First-principles data

With r2SCAN, we obtain for monoclinic MgCrPaO6 in C2, #5 a net magnetic moment μ of 0.11 Bohr magnetons per atom.
With r²SCAN+U, we obtain for KNiTc2O8 in C2/m a net magnetic moment μ of 0.08 Bohr magnetons per atom.
With r²SCAN+U, we obtain for cubic Ra2UZrO6 in Fm-3m, #225 a net magnetic moment μ of 0.00 Bohr magnetons per atom.
Calculations on rhombohedral CsCu2PtCl8 in R-3, #148 with r²SCAN+rVV10 yield a net magnetic moment μ of 0.08 Bohr magnetons per atom.
With r2SCAN, we obtain for orthorhombic Ti6Co2Ni in Fmmm, #69 a net magnetic moment μ of 0.17 Bohr magnetons per atom.
Calculations on orthorhombic RbLiU2Se4 in Cmcm, #63 with r²SCAN+rVV10 yield a net magnetic moment μ of 0.75 Bohr magnetons per atom.
Calculations on hexagonal Li8CoO6 in P6_3cm, #185 with r²SCAN+U yield a net magnetic moment μ of 0.33 Bohr magnetons per atom.
Calculations on monoclinic BaCaFeN2 in C2/m, #12 with r2SCAN yield a net magnetic moment μ of 0.00 Bohr magnetons per atom.
With r²SCAN+rVV10, we obtain for monoclinic Zn2(O2)F4 in Cm, #8 a net magnetic moment μ of 0.00 Bohr magnetons per atom.
With r2SCAN, we obtain for orthorhombic SrFe2Al3 in Cmcm, #63 a net magnetic moment μ of 0.00 Bohr magnetons per atom.
Calculations on tetragonal YCo9Zn2 in P4/mbm, #127 with r2SCAN yield a net magnetic moment μ of 1.22 Bohr magnetons per atom.
Calculations on tetragonal Mg2CoAuN in P4/mmm, #123 with r2SCAN yield a net magnetic moment μ of 0.00 Bohr magnetons per atom.
With r²SCAN+U, we obtain for orthorhombic CaNiMnO(PO4)2 in Pnma, #62 a net magnetic moment μ of 0.07 Bohr magnetons per atom.
Calculations on hexagonal La6RhGe2 in P-62m, #189 with r2SCAN yield a net magnetic moment μ of 0.08 Bohr magnetons per atom.
Calculations on triclinic SrAg2NpBr8 in P-1, #2 with r²SCAN+rVV10 yield a net magnetic moment μ of 0.25 Bohr magnetons per atom.
With r2SCAN, we obtain for FeRhIr2 in I-4m2 a net magnetic moment μ of 0.00 Bohr magnetons per atom.